SiCl₄ on α-quartz SiO₂(0001) with 9.7 geminal silanols per nm², molecular adsorbate, areal density 0.70 nm⁻² / rev-vdW-DF2//r2SCAN+rVV10 (remark: the same calculation in r2SCAN+rVV10 missed its lab check) / adsorption energy E_ads (negative = exothermic): -0.30 eV